Computed values

P3̄m1 NiTe₂(0001) on a P2₁/c ZrO₂(110) substrate was studied in r2SCAN+rVV10, where its shortest interfacial contact distance equals 3.01 Å and its interface dipole barrier equals -0.0498 eV.